NaScAg2Cl6 (R3, #146)
functional: WC
remark: doubtful: it includes the strain energy of another functional's geometry
formation energy: -1.4 eV/atom

V4Re5 (I4/mmm, #139)
functional: r²SCAN
theoretical density: 15.00 g/cm³
mean distance to the closest neighbouring atom: 2.604 angstrom
unit cell dimension a: 9.112 angstrom
lattice parameter c: 3.026 angstrom
average Re-site bond length (first coordination sphere): 2.789 angstrom

Ge2STe (R3m, #160)
functional: MACE-MPA-0 (machine-learned potential)
average volume per atom: 25 Å³/atom

MnFe3Sn4 (R3, #146)
functional: GGA-PBEsol
formation energy: 0.1 eV/atom